Crystal & Case & Functional & Remark & ΔG‡ at 25 °C (maximum rise in G from the reactants or any prior minimum) [kJ mol⁻¹] & Decadic logarithm of the Eyring–Polanyi rate per bond in s⁻¹ at 25 °C with etchant at 1 mol dm⁻³ \\
\hline
aqueous Si(SiH$_3$)$_3$–Cl + F⁻ reaction (Si–Cl scission, cluster model of Si after halogen etching) & plus 4 explicit H2O, etchant conc. 1 M, proceeding associatively & PBE0-D3(BJ)/SMD//B3LYP-D4 & this method missed its lab check; rough, as its top isn't a saddle & 32.8 & 7.1 \\